Calculated properties

Crystal, Symmetry, Method, Calculated band gap [eV]
orthorhombic Y2Zn2Si3, "Cmcm, #63", r²SCAN, 0.00
monoclinic ZnTi5N6, "C2/m, #12", HSE, 0.00
orthorhombic CsMn2V2O7Cl, "Pma2, #28", HSE, 3.16
monoclinic Ba6Bi2NSe, "P2_1/c, #14", HSE, 0.00
monoclinic ordered VI0.5Br1.5, "C2/m, #12", r²SCAN+U+rVV10, 2.87
beta-YbBO3, -, r²SCAN, 0.70
C14H18Br4GeN2, C2/m, HSE, 2.94
Y3Zn2Al, P4/mmm, r²SCAN, 0.00